DFT results

| formula | case | method | Si-Cl distance at the transition state (a bond that the reaction forms) [Å] | Si-H distance at the transition state (a bond that the reaction forms) [Å] | scissile Cl–H bond length in the transition structure [Å] | TS bond distance of the Si–Si bond cleaved in the reaction [Å] | lower bound on the imaginary frequency of the transition state [1/cm] |
|---|---|---|---|---|---|---|---|
| H-covered Si(110) with one adatom bound to each topmost Si | etch step (*Si)(*SiH)2SiCl + HCl(g) → (*SiH)2SiCl2 + *SiH (HCl breaking the Si-Si back bond), 1.25 nm² cell | r2SCAN+rVV10 | 2.40 | 2.19 | 1.35 | 2.96 | 469 |